First-principles data

[DFT (PBEsol)] WPt (P-1): bulk modulus = 311 GPa
[HSE06+D3] hexagonal gallium monotelluride: lowest optical phonon at the zone centre (negative if imaginary) = 12.36 cm⁻¹